First-principles data

Q: What does r²SCAN give for SrAgF4 (space group C2/m)?
A: The ∂E_g/∂p is 3.1 meV/GPa, the calculated hydrostatic deformation potential of the gap (dE_g/dlnV) is -0.15 eV, the calculated V(∂E_g^dir/∂V) is -0.04 eV, the volume dependence of the magnetic moment, ∂ln m/∂ln V is 0.11 and the incompressibility K is 49.5 GPa.

Q: What does r2SCAN+U give for LiMnO(PO4) (space group P-1)?
A: The ∂E_g/∂p is 54.0 meV/GPa, the calculated hydrostatic deformation potential of the gap (dE_g/dlnV) is -6.23 eV, the calculated V(∂E_g^dir/∂V) is -6.55 eV, the volume dependence of the magnetic moment, ∂ln m/∂ln V is 0.29 and the incompressibility K is 115 GPa.

Q: What does r²SCAN give for bismuth arsenate (space group Pmn21, no. 31)?
A: The ∂E_g/∂p is 9.0 meV/GPa, the calculated hydrostatic deformation potential of the gap (dE_g/dlnV) is -0.45 eV, the calculated V(∂E_g^dir/∂V) is -0.97 eV and the incompressibility K is 50.5 GPa.

Q: What does r2SCAN+rVV10 give for InAlSeS2 (space group Cmc21)?
A: The ∂E_g/∂p is 1.7 meV/GPa, the calculated hydrostatic deformation potential of the gap (dE_g/dlnV) is -0.05 eV, the calculated V(∂E_g^dir/∂V) is 0.33 eV and the incompressibility K is 31.9 GPa.

Task: estimate the r²SCAN result for K4Ti3S14 (space group C2/c, no. 15).
Answer: ∂E_g/∂p -62.1 meV/GPa, calculated hydrostatic deformation potential of the gap (dE_g/dlnV) 1.19 eV, calculated V(∂E_g^dir/∂V) 1.19 eV and incompressibility K 19.2 GPa

Task: estimate the r2SCAN+rVV10 result for BeSb2 (space group C2/c, no. 15).
Answer: ∂E_g/∂p -21.4 meV/GPa, calculated hydrostatic deformation potential of the gap (dE_g/dlnV) 1.23 eV, calculated V(∂E_g^dir/∂V) 0.53 eV and incompressibility K 57.3 GPa

Task: estimate the r2SCAN+U result for BaFeCr2O8 (space group C2/m, no. 12).
Answer: ∂E_g/∂p -22.6 meV/GPa, calculated hydrostatic deformation potential of the gap (dE_g/dlnV) 0.83 eV, calculated V(∂E_g^dir/∂V) 2.14 eV, volume dependence of the magnetic moment, ∂ln m/∂ln V -0.13 and incompressibility K 36.6 GPa

Task: estimate the r²SCAN result for Y3Mg2CrS8 (space group R-3m, no. 166).
Answer: ∂E_g/∂p 11.0 meV/GPa, calculated hydrostatic deformation potential of the gap (dE_g/dlnV) -0.76 eV, calculated V(∂E_g^dir/∂V) -0.88 eV, volume dependence of the magnetic moment, ∂ln m/∂ln V 0.33 and incompressibility K 68.5 GPa

Q: What does r²SCAN give for YGaTeO6 (space group P-31c, no. 163)?
A: The ∂E_g/∂p is 44.7 meV/GPa, the calculated hydrostatic deformation potential of the gap (dE_g/dlnV) is -7.02 eV, the calculated V(∂E_g^dir/∂V) is -7.29 eV and the incompressibility K is 157 GPa.

Task: estimate the r2SCAN+U result for MgTi23O40 (space group Cm, no. 8).
Answer: ∂E_g/∂p -18.0 meV/GPa, calculated hydrostatic deformation potential of the gap (dE_g/dlnV) 3.21 eV, volume dependence of the magnetic moment, ∂ln m/∂ln V 0.43 and incompressibility K 178 GPa

Task: estimate the r2SCAN+rVV10 result for CsGaBr4 (space group Pnma).
Answer: ∂E_g/∂p -1.2 meV/GPa, calculated hydrostatic deformation potential of the gap (dE_g/dlnV) 0.01 eV, calculated V(∂E_g^dir/∂V) -0.12 eV and incompressibility K 12.2 GPa

Task: estimate the r²SCAN result for Mg3ZnO4 (space group Pmmm, no. 47).
Answer: ∂E_g/∂p 38.1 meV/GPa, calculated hydrostatic deformation potential of the gap (dE_g/dlnV) -6.58 eV, calculated V(∂E_g^dir/∂V) -7.87 eV and incompressibility K 173 GPa